Computed values

According to HSE06-D3(BJ)//r2SCAN+rVV10, the reaction Sn* + 4 F* + PEt3(g) → Sn vacancy + SnF4(PEt3)(g) at a top Sn atom (originally bonded to 5 O and 1 F) on fluorinated (110) face of rutile-phase SnO₂ carrying 9.3 fluorine atoms per square nanometer (1.29 nm² cell) (remark: not checked against measurements; sensitive to the slab's thickness) has an overall reaction energy per atom removed of 4.11 eV.
At the HSE06 level, the Sn–As complex (Sn_{Si}–As_{Si}) in alpha-quartz silica (charge 0, spin 1/2, about C1 symmetry, nucleus: As with 4 O at 1.74 to 1.83 Å, part of the defect and with the most spin) (remark: this charge is never the stable one; the isotropic part lacks core polarization; in a test radical the isotropic part was over 25% off the all-electron value) shows a principal ⁷⁵As hyperfine value (smallest in size) of 4040 MHz, a principal ⁷⁵As hyperfine value (middle in size) of 4080 MHz and a principal ⁷⁵As hyperfine value (largest in size) of 4357 MHz.
At the r2SCAN+rVV10 on rescaled r2SCAN geometries level, He in an interstitial position in Ni₃Al (trinickel aluminide) [Pm3̄m, No. 221] (most stable site, He next to 6 Ni, He taken from He gas) (remark: not checked against measurements; run without spin, though r2SCAN would give the crystal moments) shows a solution energy (without zero-point energy) of 4.34 eV and a solution energy (with zero-point energy from r2SCAN) of 4.40 eV.
According to LC-ωPBE-D3(BJ)/SMD//B3LYP-D4, the aqueous cleavage of the Si-Cl bond of Si(SiH3)3-Cl (a cluster model of silicon after a halogen's etch) by OH⁻ (6 further explicit waters, etchant at 1 mol/L, direct path with no adduct) (remark: this method missed its lab check) has a Gibbs energy of the reactant complex relative to the separated reactants (25 °C) of 27.4 kJ/mol and a Gibbs energy of the product complex relative to the separated reactants (25 °C) of -69.4 kJ/mol.